{"compound": "K3BiAs6Se12", "space_group": "P-3", "system": "neutral vacancy on the potassium sublattice (V(K)) (12-fold site), 44-atom supercell, referenced to the pure elements", "method": "AM05", "remark": "doubtful: it includes the strain energy of another functional's geometry", "ΔE_f [eV]": 3.44}
{"compound": "NbS2F2", "space_group": "P-1", "system": "neutral vacancy on the fluorine sublattice (V(F)) (site 1 of 2), 30-atom supercell, referenced to the pure elements", "method": "HSE06+D3(BJ)", "remark": "doubtful: it includes the strain energy of another functional's geometry", "ΔE_f [eV]": 4.80}
{"compound": "Ti4InGeC2", "space_group": "P-6m2", "system": "neutral vacancy on the indium sublattice (V(In)), 32-atom supercell, referenced to the pure elements", "method": "SCAN+rVV10", "remark": "doubtful: it includes the strain energy of another functional's geometry", "ΔE_f [eV]": 2.68}
{"compound": "B2 YAl", "system": "neutral vacancy on the aluminum sublattice (V(Al)), 32-site supercell, μ_Al at the Al-rich limit", "method": "vdW-DF-cx", "remark": "doubtful: it includes the strain energy of another functional's geometry", "ΔE_f [eV]": 1.41}
{"compound": "Mg2Ga2S5", "space_group": "P-3m1", "system": "neutral sulfur on the gallium site (S(Ga)), 36-atom supercell, referenced to the pure elements", "method": "r²SCAN+D3(BJ)", "ΔE_f [eV]": 3.92}
{"compound": "BaSi6", "space_group": "Cmcm", "system": "neutral interstitial boron (B(i)), 28-site supercell, μ_Si at the Si-rich limit", "method": "HSE06", "remark": "doubtful: it includes the strain energy of another functional's geometry", "ΔE_f [eV]": 1.77}
{"compound": "SrMg3Ag2", "space_group": "P6/mmm", "system": "neutral Sr vacancy, 36-atom cell, from the pure elements", "method": "HSE06", "remark": "doubtful: it includes the strain energy of another functional's geometry", "ΔE_f [eV]": 2.55}
{"compound": "Cd5HgTe6", "space_group": "P1", "system": "neutral mercury on the tellurium site (Hg(Te)) (site 1 of 6), 24-atom supercell, referenced to the pure elements", "method": "PBEsol+D3", "remark": "doubtful: it includes the strain energy of another functional's geometry", "ΔE_f [eV]": 2.99}
{"compound": "Ta2Mo3", "space_group": "I4/mmm", "system": "neutral molybdenum on the tantalum site (Mo(Ta)), 25-site supercell, μ_Mo at the Mo-rich limit", "method": "PET-MAD-S 1.6 (machine-learned potential)", "ΔE_f [eV]": -0.02}
{"compound": "SrScCuTe3", "space_group": "Cmcm", "system": "neutral vacancy on the copper sublattice (V(Cu)), 36-atom supercell, referenced to the pure elements", "method": "PBEsol", "ΔE_f [eV]": 0.32}
{"compound": "ScAu4Zn2Al", "space_group": "R-3m", "system": "neutral vacancy on the scandium sublattice (V(Sc)), 32-atom supercell, referenced to the pure elements", "method": "r2SCAN", "ΔE_f [eV]": 2.63}
{"compound": "spinel CdIn2Se4", "system": "neutral cadmium on the indium site (Cd(In)), 28-atom supercell, referenced to the pure elements", "method": "PBEsol", "ΔE_f [eV]": 1.04}
{"compound": "Zn2Si3O8", "space_group": "C2/m", "system": "neutral vacancy on the oxygen sublattice (V(O)) (next to 1 Si), 39-atom supercell, referenced to the pure elements", "method": "SevenNet-l3i5+D3(BJ) (machine-learned potential)", "ΔE_f [eV]": 3.93}
{"compound": "In4Al2P5Sb", "space_group": "P1", "system": "neutral antimony self-interstitial (Sb(i)), 48-atom supercell, referenced to the pure elements", "method": "r2SCAN", "remark": "doubtful", "ΔE_f [eV]": 4.23}
{"compound": "Fe3Ni4Ga", "space_group": "I4/mmm", "system": "neutral nickel on the gallium site (Ni(Ga)), 32-atom supercell, referenced to the pure elements", "method": "r2SCAN", "ΔE_f [eV]": 0.39}
{"compound": "InGa3Sb4", "space_group": "Pm", "system": "neutral vacancy on the antimony sublattice (V(Sb)) (site 2 of 4), 32-atom supercell, referenced to the pure elements", "method": "PBEsol", "remark": "doubtful", "ΔE_f [eV]": 2.17}
{"compound": "NaFeAlH6", "space_group": "P312", "system": "neutral vacancy on the iron sublattice (V(Fe)), 72-atom supercell, referenced to the pure elements", "method": "PBEsol", "ΔE_f [eV]": 3.29}
{"compound": "GaAl3P3As", "space_group": "Amm2", "system": "neutral phosphorus on the aluminum site (P(Al)) (next to 1 As and 3 P), 32-atom supercell, referenced to the pure elements", "method": "HSE06", "remark": "doubtful: it includes the strain energy of another functional's geometry", "ΔE_f [eV]": 3.53}
{"compound": "Ga7AlSb8", "space_group": "Pmm2", "system": "neutral vacancy on the gallium sublattice (V(Ga)) (site 3 of 5), 32-atom supercell, referenced to the pure elements", "method": "PBEsol", "ΔE_f [eV]": 1.93}
{"compound": "Sc6Sb5Se", "space_group": "C2/m", "system": "neutral interstitial oxygen (O(i)), 36-atom supercell, referenced to the pure elements", "method": "MACE-MPA-0 (machine-learned potential)", "ΔE_f [eV]": -2.63}
{"compound": "Cs4HBr3", "space_group": "Cmmm", "system": "neutral vacancy on the bromine sublattice (V(Br)) (site 1 of 2), 32-atom supercell, referenced to the pure elements", "method": "PBEsol", "ΔE_f [eV]": 4.06}
{"compound": "GaAl3As2Sb2", "space_group": "P-4m2", "system": "neutral aluminum on the arsenic site (Al(As)), 32-atom supercell, referenced to the pure elements", "method": "MACE-MPA-0+D3(BJ) (machine-learned potential)", "ΔE_f [eV]": 2.50}
{"compound": "Pd3AuP8", "space_group": "R-3", "system": "neutral vacancy on the phosphorus sublattice (V(P)) (next to 1 Au, 1 P and 2 Pd), 24-atom supercell, referenced to the pure elements", "method": "vdW-DF-C09", "remark": "doubtful: it includes the strain energy of another functional's geometry", "ΔE_f [eV]": 1.75}
{"compound": "La8AsTe4S3", "space_group": "R-3m", "system": "neutral tellurium on the sulfur site (Te(S)), 32-atom supercell, referenced to the pure elements", "method": "HSE06", "remark": "doubtful: it includes the strain energy of another functional's geometry", "ΔE_f [eV]": 1.25}